Calculated properties

Rh6Pt3Se16 (space group P3m1) by r²SCAN+rVV10 -> volume 19.3 Å³/atom
MgLi6Te4(100) slab (space group P-4m2) by r2SCAN -> surface energy 0.38 J/m2
V2BeO4(111) slab (space group P21/c) by r²SCAN+U -> surface energy 1.57 J/m2
TaSnGaO6(010) slab (space group Pbcn) by r2SCAN -> surface energy 0.85 J/m2
Cu15Se8 (space group P21) by r2SCAN -> magnetic moment 0.00 μB/atom
TaNdO4(001) slab (space group P21/c) by r2SCAN -> surface energy 1.13 J/m2
TiO(SO4)·H2O (space group P212121) by r2SCAN -> formation energy -1.88 eV/atom
Cu2BaO4 (space group P4/mnc) by r2SCAN -> bulk modulus 63 GPa